Relaxed structures from a DFT study of a Ge vacancy near the interface of SiO2 on Ge(001)

They can include metastable forms and reference structures, such as a clean host or a free molecule. Learned potentials proposed many of the starting structures, and made any amorphous part.

A periodic cell (Ge95H4O71Si30, charge -4), relaxed in r2SCAN:
200
Lattice="11.3532 0 0 0 11.3532 0 -0.0758 -0.4005 28.642" pbc="T T T"
O 11.337 5.702 0.368
O 5.645 11.219 0.377
Ge 9.808 10.11 0.695
Ge 6.939 6.862 0.8
Ge 10.271 4.383 0.905
Ge 6.684 1.124 1.086
Ge 1.99 1.844 1.116
Ge 3.635 3.691 1.066
Ge 4.51 10.055 1.083
Ge 1.129 6.789 1.187
Ge 8.42 5.466 2.181
Ge 11.167 8.581 2.202
Ge 0.052 2.744 2.323
Ge 5.662 8.337 2.332
Ge 8.436 11.294 2.319
Ge 5.452 2.741 2.395
Ge 2.851 11.305 2.402
Ge 2.71 5.465 2.461
Ge 9.806 7.021 3.624
Ge 9.902 1.345 3.707
Ge 7.018 4.119 3.703
Ge 4.193 6.943 3.743
Ge 1.331 9.853 3.691
Ge 7.091 9.778 3.758
Ge 4.219 1.281 3.922
Ge 1.321 4.117 3.92
Ge 8.46 2.731 5.144
Ge 2.75 8.409 5.118
Ge 5.625 5.542 5.166
Ge 11.214 5.621 5.159
Ge 8.466 8.361 5.183
Ge 5.664 11.181 5.226
Ge 11.304 11.267 5.157
Ge 2.777 2.707 5.295
Ge 7.069 1.299 6.598
Ge 9.831 4.182 6.595
Ge 1.338 7 6.574
Ge 7.016 6.966 6.601
Ge 4.165 9.794 6.598
Ge 9.891 9.814 6.573
Ge 1.337 1.299 6.654
Ge 4.22 4.147 6.652
Ge 2.799 -0.091 8.046
Ge 5.644 2.696 8.05
Ge 11.31 2.795 8.019
Ge 8.392 5.537 8.048
Ge 2.756 5.589 8.02
Ge 5.563 8.35 8.012
Ge 11.294 8.415 8.023
Ge 8.476 11.225 8.007
Ge 9.897 1.333 9.385
Ge 9.842 6.978 9.423
Ge 1.358 9.846 9.437
Ge 7.007 9.791 9.388
Ge 4.144 1.382 9.514
Ge 1.444 4.113 9.506
Ge 6.952 4.181 9.524
Ge 4.231 6.901 9.494
Ge 5.609 -0.12 10.8
Ge -0.022 -0.016 10.833
Ge 8.439 2.691 10.796
Ge 11.304 5.571 10.81
Ge 2.776 8.388 10.795
Ge 8.385 8.378 10.84
Ge 3.149 3.116 11.133
Ge 5.241 5.214 11.094
Ge 6.886 6.87 12.139
Ge 6.99 1.317 12.244
Ge 1.485 1.429 12.176
Ge 9.885 4.093 12.208
Ge 1.375 6.999 12.241
Ge 4.18 9.811 12.24
Ge 9.797 9.934 12.159
Ge 2.923 5.356 13.252
Ge 5.454 2.869 13.353
Ge 8.396 5.506 13.546
Ge 11.265 8.536 13.465
Ge 5.561 8.337 13.65
Ge 2.756 -0.103 13.661
Ge 8.373 -0.092 13.682
Ge -0.027 2.69 13.671
Ge 9.927 6.978 14.759
Ge 4.283 1.333 14.949
Ge 7.042 3.97 14.933
Ge 1.409 4.269 14.921
Ge 4.084 6.847 14.945
Ge 9.865 1.276 15.119
Ge 1.364 9.756 15.065
Ge 6.949 9.767 15.101
Ge 0.408 6.164 16.129
Ge 3.066 3.022 16.204
Ge 8.698 8.455 16.211
Ge 5.48 5.276 16.258
Ge 2.262 7.815 16.261
Ge 8.805 3.068 16.384
Ge 5.514 -0.108 16.489
Ge 11.017 10.894 16.453
H 9.904 4.115 16.589
O 4.213 4.2 16.919
O 9.909 9.571 16.851
O 6.669 0.903 17.413
O 10.893 6.099 17.74
O 8.253 7.659 17.741
H 2.516 8.147 17.738
O 2.427 2.348 17.767
O 6.415 5.694 17.764
O 4.578 10.475 17.856
O 8.407 2.697 18.114
O 5.689 8.12 18.135
O 11.268 -0.022 18.2
Si 6.915 7.085 18.401
Si 7.089 1.91 18.59
O 1.328 4.559 18.738
Si 5.148 9.412 18.919
O 5.911 2.945 18.976
Si 2.225 3.265 19.055
Si 0.174 5.609 19.119
O 8.927 10.521 19.355
Si 10.531 10.717 19.489
O 3.574 3.835 19.729
O 6.36 10.015 19.795
O 0.835 6.865 19.92
O 11.075 9.249 19.908
O 7.332 1.108 19.984
O 7.24 7.021 20.028
O 4.034 8.904 19.977
Si 5.109 3.696 20.12
O 10.428 4.904 20.078
Si 7.621 10.896 20.211
O 1.535 2.417 20.267
O 5.605 5.178 20.462
O 10.808 0.353 20.756
Si 0.502 8.182 20.782
Si 6.883 5.878 21.114
O 9.554 2.641 21.194
Si 9.596 4.256 21.28
O 8.093 4.82 21.258
Si 3.403 8.387 21.349
O 1.86 8.865 21.359
O 3.384 6.758 21.463
O 5.204 2.947 21.57
Si 1.61 2.888 21.809
O 1.666 4.535 21.816
O 7.861 10.637 21.793
Si 10.435 1.451 21.861
O 11.056 7.677 22.117
Si 2.672 5.667 22.434
O 0.376 2.153 22.534
O 2.903 2.396 22.634
O 6.49 6.383 22.626
O 4.199 9.04 22.608
O 10.32 4.61 22.699
Si 4.266 3.238 22.852
O 9.658 0.708 23.08
O 3.87 4.797 23.111
Si 8.179 0.075 23.157
O 7.16 1.309 23.397
O 1.781 6.551 23.466
O 4.866 0.112 23.561
Si 0.38 7.381 23.563
Si 4.362 9.973 23.918
O 5.041 2.687 24.141
O 8.337 5.353 24.118
Si 7.069 6.324 24.147
Si 5.783 1.26 24.233
Si 9.92 5.131 24.168
O 0.643 8.809 24.259
O 7.976 10.383 24.374
O 10.707 6.513 24.455
O 7.558 7.81 24.527
O 2.922 10.149 24.612
O 5.508 9.367 24.901
Si 7.113 9.239 25.126
Si 1.644 9.474 25.326
O 10.215 4.099 25.38
O 6.136 5.737 25.359
O 6.085 1 25.805
O 8.302 2.416 26.069
O 0.815 10.565 26.192
O 2.219 8.299 26.274
Si 9.207 3.669 26.584
H 9.692 8.013 26.647
O 7.514 9.286 26.696
Si 6.873 2.051 26.766
O 6.013 3.444 26.796
Si 6.538 4.985 26.771
O 8.169 4.901 26.891
Si 8.663 8.525 27.585
Si 0.791 10.849 27.802
O 9.959 3.249 27.934
Si 2.443 8.35 27.876
O 1.649 0.834 28.072
O 5.934 5.746 28.066
O 7.183 1.48 28.22
O 3.94 8.828 28.215
H 3.897 3.632 28.261
O 10.7 -0.35 28.497
O 2.074 6.91 28.459
O 8.058 7.337 28.467
O 1.439 9.499 28.473

A periodic cell (Ge95H4O71Si30, charge -3, net moment 1 μB), relaxed in r2SCAN:
200
Lattice="11.3532 0 0 0 11.3532 0 -0.0758 -0.4005 28.642" pbc="T T T"
O 11.331 5.696 0.363
O 5.638 11.215 0.37
Ge 9.805 10.106 0.679
Ge 6.933 6.861 0.798
Ge 10.267 4.378 0.898
Ge 6.679 1.118 1.074
Ge 1.983 1.84 1.108
Ge 3.629 3.687 1.056
Ge 4.502 10.05 1.07
Ge 1.126 6.785 1.173
Ge 8.417 5.462 2.173
Ge 11.163 8.577 2.185
Ge 0.044 2.738 2.315
Ge 5.652 8.335 2.326
Ge 8.431 11.287 2.306
Ge 5.443 2.734 2.382
Ge 2.843 11.298 2.39
Ge 2.702 5.46 2.452
Ge 9.804 7.019 3.609
Ge 9.891 1.338 3.695
Ge 7.008 4.115 3.684
Ge 4.184 6.941 3.731
Ge 1.321 9.847 3.675
Ge 7.085 9.777 3.744
Ge 4.209 1.275 3.909
Ge 1.313 4.111 3.91
Ge 8.44 2.724 5.125
Ge 5.616 5.536 5.147
Ge 11.21 5.62 5.146
Ge 2.739 8.401 5.105
Ge 11.297 11.261 5.14
Ge 8.466 8.363 5.166
Ge 5.658 11.18 5.213
Ge 2.762 2.693 5.286
Ge 1.32 1.282 6.647
Ge 7.054 1.297 6.594
Ge 4.211 4.143 6.627
Ge 9.825 4.168 6.563
Ge 1.335 6.991 6.567
Ge 7.016 6.964 6.572
Ge 4.152 9.797 6.577
Ge 9.887 9.812 6.562
Ge 2.81 -0.08 8.049
Ge 5.573 2.658 8.047
Ge 11.308 2.805 8.005
Ge 2.709 5.519 8.013
Ge 8.413 5.548 8.012
Ge 5.572 8.365 7.977
Ge 11.301 8.417 8.014
Ge 8.475 11.233 7.997
Ge 9.914 1.317 9.376
Ge 6.991 4.133 9.426
Ge 4.187 6.926 9.399
Ge 9.862 6.967 9.406
Ge 6.991 9.812 9.367
Ge 1.347 9.861 9.433
Ge 4.004 1.479 9.594
Ge 1.536 3.948 9.55
Ge 5.548 -0.105 10.787
Ge 8.454 2.69 10.782
Ge -0.017 5.493 10.77
Ge 2.786 8.394 10.78
Ge 8.412 8.405 10.825
Ge 0.025 0.029 10.87
Ge 5.483 5.432 10.885
Ge 3.877 3.747 11.898
Ge 1.67 1.585 12.005
Ge 9.848 9.925 12.136
Ge 7.025 1.26 12.192
Ge 9.905 4.073 12.204
Ge 6.956 6.938 12.183
Ge 1.378 6.964 12.173
Ge 4.168 9.811 12.249
Ge 5.57 2.702 13.504
Ge 2.831 5.437 13.467
Ge 8.427 5.501 13.537
Ge 11.294 8.503 13.468
Ge 2.683 -0.098 13.599
Ge 0.008 2.628 13.608
Ge 8.41 -0.119 13.68
Ge 5.559 8.357 13.665
Ge 9.924 6.983 14.765
Ge 4.194 1.264 14.978
Ge 7.056 4.027 14.953
Ge 1.324 4.208 14.99
Ge 4.112 6.894 15.022
Ge 9.884 1.275 15.106
Ge 1.365 9.759 15.072
Ge 6.96 9.777 15.104
Ge 3.045 3.006 16.231
Ge 0.386 6.166 16.15
Ge 8.694 8.454 16.224
Ge 5.473 5.28 16.29
Ge 2.24 7.829 16.297
Ge 8.799 3.046 16.381
Ge 5.519 -0.11 16.494
Ge 11.009 10.89 16.46
H 9.858 4.134 16.57
O 4.215 4.18 16.904
O 9.909 9.561 16.857
O 6.644 0.936 17.398
O 10.877 6.075 17.743
O 8.256 7.636 17.738
O 2.436 2.332 17.793
O 6.416 5.682 17.779
H 2.523 8.13 17.773
O 4.578 10.457 17.832
O 8.393 2.701 18.107
O 5.696 8.112 18.122
O 11.27 -0.022 18.195
Si 6.918 7.079 18.415
Si 7.072 1.922 18.595
O 1.304 4.535 18.73
Si 5.151 9.403 18.911
O 5.903 2.963 18.982
Si 2.221 3.261 19.077
Si 0.161 5.594 19.13
O 8.928 10.539 19.347
Si 10.533 10.72 19.493
O 3.569 3.866 19.715
O 6.366 10.017 19.768
O 0.825 6.86 19.905
O 11.069 9.245 19.893
O 7.314 1.109 19.977
O 7.242 7.02 20.035
O 4.038 8.893 19.964
Si 5.097 3.711 20.13
O 10.414 4.895 20.082
Si 7.619 10.9 20.206
O 1.552 2.41 20.291
O 5.598 5.191 20.468
O 10.817 0.355 20.755
Si 0.498 8.179 20.772
Si 6.879 5.88 21.127
O 9.546 2.632 21.197
Si 9.584 4.247 21.291
O 8.082 4.812 21.259
Si 3.4 8.389 21.343
O 1.858 8.868 21.334
O 3.377 6.762 21.462
O 5.178 2.952 21.57
Si 1.607 2.891 21.834
O 1.664 4.538 21.82
O 7.853 10.635 21.784
Si 10.432 1.445 21.866
O 11.055 7.675 22.106
Si 2.669 5.674 22.441
O 0.366 2.156 22.543
O 6.486 6.386 22.633
O 4.195 9.055 22.593
O 2.894 2.405 22.671
O 10.312 4.606 22.702
Si 4.26 3.246 22.869
O 9.656 0.692 23.076
O 3.868 4.807 23.119
Si 8.173 0.068 23.155
O 7.159 1.306 23.39
O 1.774 6.559 23.465
O 4.859 0.12 23.559
Si 0.371 7.386 23.559
Si 4.354 9.98 23.911
O 5.054 2.696 24.144
O 8.33 5.348 24.119
Si 5.784 1.262 24.23
Si 9.914 5.133 24.171
Si 7.062 6.32 24.157
O 0.632 8.817 24.248
O 10.696 6.519 24.447
O 7.967 10.375 24.368
O 7.55 7.806 24.538
O 2.912 10.152 24.6
O 5.498 9.367 24.892
Si 7.101 9.238 25.126
Si 1.635 9.478 25.316
O 10.214 4.105 25.385
O 6.129 5.729 25.365
O 6.086 0.997 25.802
O 8.299 2.418 26.064
O 0.807 10.567 26.186
O 2.21 8.301 26.263
Si 9.203 3.669 26.583
H 9.672 7.998 26.634
O 7.501 9.289 26.697
Si 6.873 2.047 26.764
O 6.009 3.437 26.807
Si 6.533 4.978 26.776
O 8.164 4.901 26.897
Si 8.652 8.521 27.574
Si 0.788 10.848 27.796
O 9.951 3.242 27.933
Si 2.436 8.347 27.863
O 1.646 0.834 28.066
O 5.929 5.742 28.071
O 7.19 1.469 28.215
O 3.935 8.82 28.206
H 3.898 3.635 28.256
O 2.068 6.907 28.447
O 10.702 -0.348 28.502
O 8.05 7.348 28.479
O 1.436 9.498 28.467

A periodic cell (Ge95H4O71Si30, charge -2), relaxed in r2SCAN:
200
Lattice="11.3532 0 0 0 11.3532 0 -0.0758 -0.4005 28.642" pbc="T T T"
O 11.336 5.693 0.359
O 5.634 11.219 0.363
Ge 9.811 10.11 0.66
Ge 6.933 6.861 0.795
Ge 10.269 4.376 0.889
Ge 6.681 1.117 1.062
Ge 1.988 1.842 1.103
Ge 3.634 3.69 1.052
Ge 4.501 10.05 1.056
Ge 1.128 6.785 1.163
Ge 8.421 5.463 2.164
Ge 11.162 8.576 2.17
Ge 0.044 2.736 2.308
Ge 5.65 8.336 2.316
Ge 8.431 11.281 2.291
Ge 5.447 2.732 2.376
Ge 2.703 5.462 2.446
Ge 2.845 11.295 2.382
Ge 9.803 7.022 3.597
Ge 9.886 1.333 3.68
Ge 7.013 4.117 3.672
Ge 4.185 6.946 3.722
Ge 1.318 9.842 3.66
Ge 7.086 9.775 3.732
Ge 4.209 1.274 3.898
Ge 1.314 4.111 3.9
Ge 8.438 2.72 5.116
Ge 5.625 5.544 5.13
Ge 11.209 5.62 5.135
Ge 2.738 8.403 5.099
Ge 11.288 11.251 5.122
Ge 8.466 8.363 5.159
Ge 5.658 11.178 5.204
Ge 2.763 2.692 5.277
Ge 9.82 4.171 6.548
Ge 1.313 1.27 6.618
Ge 7.055 1.288 6.585
Ge 4.221 4.15 6.599
Ge 1.327 6.994 6.556
Ge 7.02 6.966 6.565
Ge 4.16 9.795 6.569
Ge 9.884 9.808 6.554
Ge 2.788 -0.09 8.036
Ge 5.584 2.68 8.031
Ge 11.29 2.777 7.981
Ge 2.732 5.531 7.993
Ge 8.415 5.545 8.01
Ge 5.573 8.363 7.979
Ge 11.302 8.414 8.014
Ge 8.474 11.231 7.999
Ge 9.911 1.308 9.381
Ge 6.994 4.138 9.43
Ge 4.193 6.925 9.405
Ge 9.868 6.959 9.397
Ge 6.98 9.822 9.363
Ge 1.341 9.857 9.437
Ge 4.004 1.481 9.533
Ge 1.524 3.953 9.468
Ge 5.53 -0.089 10.82
Ge 8.454 2.688 10.783
Ge 0 5.472 10.793
Ge 2.786 8.393 10.78
Ge 8.41 8.405 10.839
Ge 0.023 0.024 10.881
Ge 5.487 5.431 10.895
Ge 3.892 3.741 11.907
Ge 1.667 1.575 12.016
Ge 9.847 9.92 12.14
Ge 7.027 1.266 12.199
Ge 9.909 4.06 12.21
Ge 6.956 6.937 12.188
Ge 1.391 6.957 12.176
Ge 4.156 9.809 12.258
Ge 5.576 2.703 13.53
Ge 2.839 5.432 13.483
Ge 8.431 5.499 13.545
Ge 11.293 8.494 13.479
Ge 2.677 -0.102 13.62
Ge 0.006 2.62 13.627
Ge 8.41 -0.124 13.694
Ge 5.563 8.36 13.675
Ge 9.923 6.977 14.771
Ge 4.193 1.261 14.987
Ge 7.066 4.027 14.967
Ge 1.326 4.204 14.995
Ge 4.118 6.895 15.03
Ge 9.88 1.272 15.12
Ge 1.363 9.752 15.084
Ge 6.96 9.777 15.113
Ge 3.045 3.003 16.247
Ge 0.386 6.164 16.16
Ge 8.693 8.449 16.235
Ge 5.481 5.282 16.301
Ge 2.246 7.826 16.309
Ge 8.804 3.047 16.402
Ge 5.52 -0.109 16.508
Ge 11.009 10.888 16.476
H 9.871 4.128 16.583
O 4.217 4.183 16.898
O 9.91 9.556 16.855
O 6.641 0.953 17.39
O 10.872 6.065 17.741
O 8.26 7.631 17.743
O 2.435 2.332 17.801
O 6.423 5.68 17.783
H 2.537 8.128 17.781
O 4.582 10.453 17.834
O 8.391 2.701 18.118
O 5.7 8.109 18.119
O 11.274 -0.023 18.201
Si 6.92 7.078 18.426
Si 7.063 1.928 18.604
O 1.292 4.527 18.728
Si 5.155 9.397 18.917
O 5.897 2.973 18.981
Si 2.217 3.263 19.088
Si 0.155 5.59 19.135
O 8.929 10.557 19.342
Si 10.535 10.724 19.504
O 3.566 3.882 19.704
O 6.375 10.009 19.764
O 0.822 6.863 19.894
O 11.058 9.243 19.893
O 7.297 1.108 19.979
O 7.247 7.02 20.041
O 4.04 8.888 19.963
Si 5.091 3.719 20.133
O 10.404 4.899 20.084
Si 7.62 10.902 20.21
O 1.56 2.409 20.303
O 5.595 5.199 20.466
O 10.825 0.357 20.761
Si 0.495 8.179 20.77
Si 6.878 5.878 21.133
O 9.547 2.63 21.198
Si 9.579 4.244 21.295
O 8.075 4.806 21.261
Si 3.396 8.391 21.344
O 1.855 8.873 21.323
O 3.372 6.765 21.464
O 5.167 2.958 21.569
Si 1.608 2.894 21.847
O 1.665 4.541 21.823
O 7.858 10.636 21.785
Si 10.434 1.447 21.874
O 11.057 7.67 22.102
Si 2.667 5.678 22.448
O 0.364 2.16 22.552
O 6.483 6.385 22.637
O 4.188 9.062 22.591
O 2.892 2.41 22.687
O 10.309 4.607 22.704
Si 4.259 3.252 22.876
O 9.658 0.691 23.081
O 3.868 4.814 23.125
Si 8.175 0.068 23.158
O 7.16 1.304 23.391
O 1.772 6.563 23.471
O 4.857 0.125 23.56
Si 0.368 7.388 23.558
Si 4.351 9.986 23.91
O 5.063 2.703 24.145
O 8.327 5.346 24.125
Si 5.785 1.265 24.23
Si 9.912 5.136 24.172
Si 7.06 6.319 24.16
O 0.626 8.823 24.244
O 10.691 6.525 24.447
O 7.967 10.373 24.37
O 7.547 7.804 24.542
O 2.909 10.157 24.603
O 5.494 9.369 24.89
Si 7.096 9.238 25.122
Si 1.63 9.482 25.311
O 10.216 4.112 25.389
O 6.126 5.728 25.369
O 6.085 0.999 25.803
O 8.296 2.426 26.06
O 0.803 10.568 26.188
O 2.201 8.302 26.259
Si 9.201 3.674 26.581
H 9.661 7.973 26.629
O 7.495 9.285 26.697
Si 6.872 2.05 26.761
O 6.008 3.439 26.82
Si 6.532 4.979 26.777
O 8.164 4.905 26.907
Si 8.649 8.516 27.564
Si 0.794 10.851 27.794
O 9.947 3.238 27.933
Si 2.436 8.348 27.855
O 1.656 0.836 28.066
O 5.93 5.749 28.073
O 7.198 1.47 28.212
O 3.936 8.82 28.197
H 3.904 3.641 28.254
O 2.074 6.908 28.447
O 10.715 -0.337 28.515
O 8.055 7.369 28.509
O 1.441 9.5 28.469

A periodic cell (Ge95H4O71Si30, charge -1, net moment 1 μB), relaxed in r2SCAN:
200
Lattice="11.3532 0 0 0 11.3532 0 -0.0758 -0.4005 28.642" pbc="T T T"
O 11.342 5.708 0.372
O 5.646 11.226 0.377
Ge 9.82 10.123 0.649
Ge 6.93 6.867 0.802
Ge 10.274 4.389 0.888
Ge 6.692 1.129 1.066
Ge 2 1.856 1.102
Ge 3.647 3.708 1.064
Ge 4.507 10.059 1.056
Ge 1.137 6.8 1.17
Ge 8.427 5.472 2.168
Ge 11.168 8.591 2.171
Ge 0.054 2.75 2.307
Ge 5.65 8.344 2.322
Ge 8.441 11.289 2.292
Ge 5.458 2.741 2.386
Ge 2.854 11.308 2.383
Ge 2.708 5.478 2.459
Ge 9.809 7.035 3.594
Ge 9.899 1.343 3.68
Ge 7.026 4.127 3.68
Ge 4.188 6.966 3.737
Ge 7.09 9.787 3.728
Ge 1.325 9.86 3.662
Ge 4.215 1.286 3.901
Ge 1.319 4.121 3.902
Ge 8.46 2.733 5.124
Ge 5.632 5.555 5.134
Ge 11.219 5.634 5.133
Ge 2.745 8.433 5.115
Ge 11.301 11.268 5.13
Ge 8.473 8.376 5.155
Ge 5.667 11.195 5.204
Ge 2.77 2.706 5.278
Ge 9.892 9.82 6.549
Ge 1.329 1.292 6.632
Ge 7.07 1.298 6.581
Ge 4.226 4.159 6.6
Ge 9.847 4.186 6.559
Ge 1.33 7.012 6.551
Ge 7.028 6.979 6.557
Ge 4.17 9.834 6.59
Ge 5.611 2.703 8.025
Ge 11.31 2.782 8.01
Ge 2.746 5.557 7.986
Ge 8.432 5.565 8.001
Ge 5.587 8.381 7.971
Ge 11.307 8.428 8.011
Ge 8.485 11.239 7.995
Ge 2.788 -0.054 8.079
Ge 9.913 1.311 9.388
Ge 7.024 4.15 9.415
Ge 4.2 6.952 9.39
Ge 9.867 6.982 9.392
Ge 7.002 9.819 9.355
Ge 1.343 9.86 9.446
Ge 1.491 4.055 9.489
Ge 4.107 1.477 9.572
Ge 5.569 -0.127 10.831
Ge 8.458 2.692 10.784
Ge 11.314 5.511 10.812
Ge 2.788 8.393 10.782
Ge 8.411 8.405 10.838
Ge 0 0.002 10.884
Ge 5.522 5.465 10.851
Ge 3.955 3.786 11.862
Ge 1.624 1.53 12.023
Ge 7.051 1.243 12.192
Ge 9.901 4.057 12.216
Ge 6.966 6.944 12.195
Ge 1.374 6.972 12.174
Ge 9.839 9.903 12.156
Ge 4.155 9.802 12.259
Ge 5.557 2.636 13.508
Ge 2.788 5.396 13.456
Ge 8.418 5.486 13.545
Ge 11.286 8.486 13.499
Ge 2.659 -0.128 13.619
Ge -0.015 2.596 13.625
Ge 8.405 -0.14 13.71
Ge 5.555 8.351 13.671
Ge 9.909 6.961 14.774
Ge 7.026 4.01 14.932
Ge 4.163 1.236 14.988
Ge 1.308 4.164 14.995
Ge 4.115 6.855 14.989
Ge 9.874 1.251 15.127
Ge 1.361 9.733 15.101
Ge 6.954 9.759 15.12
Ge 0.37 6.133 16.154
Ge 8.689 8.433 16.244
Ge 3.031 2.983 16.258
Ge 5.466 5.263 16.293
Ge 2.243 7.777 16.284
Ge 8.768 3.028 16.376
Ge 5.513 -0.125 16.506
H 9.799 4.149 16.526
Ge 11.009 10.875 16.492
O 9.912 9.538 16.849
O 4.198 4.173 16.889
O 6.622 0.959 17.366
O 10.863 6.041 17.729
O 8.256 7.615 17.744
O 2.425 2.316 17.807
O 6.421 5.669 17.756
H 2.589 8.043 17.751
O 4.574 10.435 17.822
O 8.361 2.708 18.091
O 5.692 8.095 18.104
O 11.275 -0.031 18.206
Si 6.91 7.063 18.421
Si 7.041 1.925 18.593
O 1.277 4.51 18.717
Si 5.154 9.383 18.911
O 5.872 2.962 18.972
Si 2.206 3.253 19.095
Si 0.146 5.578 19.134
O 8.933 10.561 19.34
Si 10.537 10.719 19.515
O 3.555 3.883 19.695
O 6.384 10 19.736
O 0.814 6.858 19.876
O 11.055 9.234 19.89
O 7.288 1.102 19.959
O 7.236 7.005 20.032
O 4.046 8.877 19.961
Si 5.076 3.711 20.133
O 10.393 4.894 20.081
Si 7.618 10.899 20.203
O 1.555 2.403 20.312
O 5.59 5.189 20.453
O 10.832 0.353 20.766
Si 0.496 8.17 20.765
Si 6.87 5.865 21.131
O 9.545 2.621 21.193
Si 9.573 4.236 21.296
O 8.067 4.793 21.258
Si 3.397 8.386 21.345
O 1.856 8.868 21.309
O 3.369 6.76 21.465
O 5.153 2.951 21.567
O 1.663 4.539 21.824
O 7.844 10.64 21.778
Si 10.432 1.442 21.879
Si 1.603 2.892 21.858
O 11.063 7.663 22.099
Si 2.666 5.675 22.453
O 0.357 2.16 22.56
O 6.475 6.373 22.632
O 4.186 9.063 22.59
O 2.886 2.407 22.698
O 10.303 4.602 22.702
Si 4.254 3.248 22.882
O 9.653 0.68 23.078
O 3.867 4.811 23.128
Si 8.168 0.065 23.157
O 7.16 1.305 23.395
O 1.772 6.562 23.476
O 4.859 0.122 23.568
Si 0.368 7.387 23.559
Si 4.349 9.983 23.913
O 5.064 2.703 24.149
O 8.321 5.339 24.125
Si 5.785 1.265 24.236
Si 9.908 5.136 24.169
Si 7.055 6.313 24.155
O 0.623 8.821 24.249
O 10.684 6.526 24.443
O 7.958 10.368 24.367
O 7.543 7.799 24.531
O 2.907 10.156 24.605
O 5.489 9.361 24.894
Si 7.092 9.229 25.117
Si 1.628 9.483 25.312
O 10.217 4.119 25.392
O 6.124 5.73 25.371
O 6.087 1.006 25.812
O 8.296 2.437 26.069
O 0.805 10.571 26.195
O 2.199 8.306 26.267
Si 9.202 3.686 26.583
H 9.657 7.939 26.641
O 7.497 9.269 26.693
Si 6.873 2.059 26.765
O 6.009 3.448 26.835
Si 6.534 4.988 26.778
O 8.166 4.918 26.916
Si 8.65 8.51 27.563
Si 0.806 10.862 27.797
O 9.951 3.252 27.937
Si 2.443 8.36 27.859
O 1.671 0.847 28.07
O 5.936 5.767 28.074
O 7.204 1.481 28.22
O 3.945 8.834 28.198
H 3.925 3.668 28.272
O 10.732 -0.319 28.532
O 2.091 6.922 28.464
O 1.452 9.512 28.48
O 8.061 7.402 28.56
